Computed values

According to PBEsol on r2SCAN geometries, In_Ru substitutional defect in amorphous Ru$_{80}$P$_{20}$ (site average) (remark: the same calculation in r2SCAN missed its lab check; a learned potential made the glass; some hops end in hardly any well; only 2 sites gave a value; sites were chosen for an easy hop of the host's atom) has an activation energy of the vacancy hop relative to that of Ru itself (difference in barriers minus vacancy binding) of -1.10 eV.